Calculated properties

PbZrF6, (110) film, about 9 Å thick, with Br for the outermost F by HSE03 → E$_{vac}$ − E$_{VBM}$ 7.76 eV
BaCaSn (010) (Pnma), 7.9 Å film by r2SCAN+SOC → E$_{vac}$ − E$_{VBM}$ 3.09 eV
RbCuTe$_3$ (001) (C2/c), 7.7 Å film by optB88-vdW → E$_{vac}$ − E$_{VBM}$ 4.69 eV
copper aluminum ditelluride (Pm), 2D slab, 3 layers by rVV10 → E$_{vac}$ − E$_{VBM}$ 4.57 eV